FrCsIn2S4 in C2
functional: vdW-DF-cx
remark: doubtful: it includes the strain energy of another functional's geometry
mixing enthalpy with respect to C2/c FrInS<sub>2</sub> and C2/c CsInS<sub>2</sub>: 0.592 meV atom⁻¹